Calculated properties

Measurements on Al2O3 (phase not stated) find an electron affinity of 1 eV. With DFT-HSE06, we obtain for the (100) surface of Al2O3 [Pbcn] (10.6 Å film) an electron affinity χ of 1.6 eV.
Experimentally, ZnSnP2 (chalcopyrite, I-42d) has an electron affinity of 4.25 eV. With DFT-PBEsol, we obtain for the (110) facet of chalcopyrite ZnSnP2 (film thickness 7.9 Å) an electron affinity χ of 4.5 eV.
In experiments on ZnTe (F-43m), the electron affinity is 3.5 eV (300 K). With PBE0@PBE, we obtain for the (110) facet of zinc-blende ZnTe (film thickness 6.6 Å) an electron affinity χ of 3.0 eV.
Calculations on a neutral S vacancy (V_S) (next to 2 Nb and 1 W) in a sheet of niobium tungsten rhenium sulfide (NbWReS6) (27-atom simulation cell) with HSE06@PBE yield an electron affinity χ of 4.2 eV.